{"formula": "AlB2-type TiB2", "sg": "P6/mmm", "case": "Ir substituting for Ti, 1 in 8", "xc": "DFT (r2SCAN)", "density of states within about 0.4 eV of the Fermi level [states/eV per atom]": 0.228}
{"formula": "C54-titanium disilicide", "case": "Bi(Ti), 1 of 12 replaced", "xc": "hybrid DFT (HSE06)", "density of states within about 0.4 eV of the Fermi level [states/eV per atom]": 0.295}
{"formula": "orthorhombic Co₅RuMoTa", "sg": "#38", "xc": "hybrid DFT (HSE06)", "density of states within about 0.4 eV of the Fermi level [states/eV per atom]": 0.419}
{"formula": "cubic lithium superoxide", "sg": "#205", "xc": "hybrid DFT (HSE06)", "density of states within about 0.4 eV of the Fermi level [states/eV per atom]": 0.879}
{"formula": "orthorhombic Ga₃Pt₄Ba₂Sb", "sg": "#21", "xc": "DFT (r2SCAN)", "density of states within about 0.4 eV of the Fermi level [states/eV per atom]": 0.387}
{"formula": "trigonal NiTi₃Zr₃Sb₂", "sg": "#157", "xc": "r2SCAN+SOC", "density of states within about 0.4 eV of the Fermi level [states/eV per atom]": 0.896}
{"formula": "orthorhombic Pt₃Si", "sg": "#62", "case": "Ga(Si), 1 of 8 replaced", "xc": "HSE03", "density of states within about 0.4 eV of the Fermi level [states/eV per atom]": 0.238}
{"formula": "tetragonal Pt₆Mg₂B", "sg": "#123", "xc": "hybrid DFT (HSE06)", "density of states within about 0.4 eV of the Fermi level [states/eV per atom]": 0.400}
{"formula": "rhombohedral VNb₄ZrN₆", "sg": "#146", "case": "neutral v(N) (site 1 of 2), simulation box of 48 atoms", "xc": "HISS", "density of states within about 0.4 eV of the Fermi level [states/eV per atom]": 0.227}
{"formula": "cubic AuNb₃", "sg": "#223", "case": "neutral V(Au), simulation box of 32 atoms", "xc": "DFT (r2SCAN)", "remark": "doubtful: the average over energy may be far from the value at the Fermi level itself, and can even change the other way", "density of states within about 0.4 eV of the Fermi level [states/eV per atom]": 1.118}
{"formula": "hexagonal GaCu₃Au₃", "sg": "#176", "xc": "vdW-DF3-opt1", "density of states within about 0.4 eV of the Fermi level [states/eV per atom]": 0.291}
{"formula": "bcc vanadium", "case": "Sn(V), 1 of 32 replaced", "xc": "WC", "density of states within about 0.4 eV of the Fermi level [states/eV per atom]": 1.496}
{"formula": "Ti6O", "sg": "P-31c", "case": "C substituting for O, 1 in 6", "xc": "DFT (PBEsol)", "density of states within about 0.4 eV of the Fermi level [states/eV per atom]": 0.836}
{"formula": "monoclinic ReMoS₂Te₂", "sg": "#8", "xc": "HSE06+D3(BJ)", "density of states within about 0.4 eV of the Fermi level [states/eV per atom]": 0.157}
{"formula": "La5Si3O", "sg": "Fmmm", "case": "Ga substituting for Si (9-fold site), 1 in 12", "xc": "DFT (PBEsol)", "density of states within about 0.4 eV of the Fermi level [states/eV per atom]": 0.845}
{"formula": "rhombohedral Cu₅Rh₃", "sg": "#166", "case": "neutral Rh(Cu) (site 3 of 3), simulation box of 32 atoms", "xc": "DFT (PBEsol)", "density of states within about 0.4 eV of the Fermi level [states/eV per atom]": 1.013}